First-principles data

At the DFT-LDA level, monoclinic Pb₆Sn₂Te₅S₃ in #8 (remark: doubtful: it includes the strain energy of another functional's geometry) shows an enthalpy of mixing ΔH_mix from the R3̄m end members Pb₃SnS₄ and Pb₃SnTe₄ of 62.97 meV atom⁻¹.